Computed values

Formula; Case; Method; Remark; Result
*BH3 → *BH2 + *H over Rh(100); -; r2SCAN+rVV10//rev-vdW-DF2; the same calculation in rev-vdW-DF2 missed its lab check; "energy barrier for the surface reaction from the adsorbed initial state 0.01 eV; transition-state level on the energy profile, with the gas-phase reactant as zero -3.26 eV"
reaction Al(CH3CH(CH2)CH3)Cl* → Al(CH3CH(CH2)CH3)* + Cl* on Al/Cu-terminated θ-CuAl2(101); -; r2SCAN+rVV10//rev-vdW-DF2; the same calculation in rev-vdW-DF2 missed its lab check; energy barrier for the surface reaction from the adsorbed initial state 0.23 eV
Si2H6* → SiH3SiH2* + H* step on Si-terminated NbSi2(10-12) at a CH3 precoverage of 7.8 nm⁻²; 1.53 nm² cell; RPBE//rev-vdW-DF2; "the surface itself rearranges; an adsorbed state may be short-lived; it may split as it lands; the layer rearranges into a higher form than its reference, and a lower one may exist; may include a further rebuilding of the surface; only an estimate, as no saddle converged; the reactant is unbound in this method, so this means little"; energy barrier for the surface reaction from the adsorbed initial state 0.93 eV
surface step Ir(acac)3* → Ir(CH3C(O)CC(CH3)O)(acac)2* + H* on a slab of Ir(211) carrying 2.2 preadsorbed Si atoms per nm²; 1.82 nm² cell, acac: acetylacetonate; optB88-vdW//rev-vdW-DF2; "the same calculation in rev-vdW-DF2 missed its lab check on clean surfaces' barriers; the barrier may be far too high, as the path may not begin at the reactant's lowest pose"; "energy barrier for the surface reaction from the adsorbed initial state 1.02 eV; transition-state level on the energy profile, with the gas-phase reactant as zero -1.93 eV"
cyclo[C(CH3)(SiCl3)CHCHCHCH]* → cyclo[C(CH3)(SiCl2)CHCHCHCH]* + Cl* on the Si-terminated ZrSi2(021) surface (axes c < a < b); -; optB88-vdW//rev-vdW-DF2; the same calculation in rev-vdW-DF2 missed its lab check; "energy barrier for the surface reaction from the adsorbed initial state 1.14 eV; transition-state level on the energy profile, with the gas-phase reactant as zero -0.03 eV"
the reaction SiH3Cl* → SiH3* + Cl* on Si-terminated CoSi2(111) precovered with 3.4 acac per nm²; 1.49 nm² cell, acac: acetylacetonate; optB88-vdW//rev-vdW-DF2; "the same calculation in rev-vdW-DF2 missed its lab check on clean surfaces' barriers; the layer has a lower arrangement that the search missed; the surface itself rearranges; the layer rearranges into a higher form than its reference, and a lower one may exist; only an estimate, as no saddle converged"; "energy barrier for the surface reaction from the adsorbed initial state 0.62 eV; transition-state level on the energy profile, with the gas-phase reactant as zero 0.30 eV"
SiCl2(ads) → SiCl(ads) + Cl(ads) on Mo3Si(110) (Si termination, N precoverage 14.8 nm⁻²); 1.35 nm² cell; rev-vdW-DF2; "this method missed its lab check on clean surfaces' barriers; the surface itself rearranges; the layer has a lower arrangement that the search missed; may include a further rebuilding of the surface"; energy barrier for the surface reaction from the adsorbed initial state 0.69 eV
H2O* → OH* + H* on ethylbenzene-precovered Ru(10-15) (1.8 molecules/nm²); 1.69 nm² cell, PhEt: ethylbenzene; RPBE//rev-vdW-DF2; -; "energy barrier for the surface reaction from the adsorbed initial state 0.55 eV; transition-state energy relative to the separately adsorbed products 1.25 eV"